Calculated properties

1. Pb$_4$SO$_3$, atomically thin sheet: DFT-PBE (remark: doubtful: the cell and its end members may not have kept one structure) mixing enthalpy ΔH$_{mix}$ with respect to PbO and PbS in the same 2D structure 119.2 meV per atom
2. Pb$_4$S$_3$O, atomically thin sheet: SevenNet-l3i5 (machine-learned potential) (remark: doubtful: the cell and its end members may not have kept one structure) mixing enthalpy ΔH$_{mix}$ with respect to PbO and PbS in the same 2D structure 102.1 meV per atom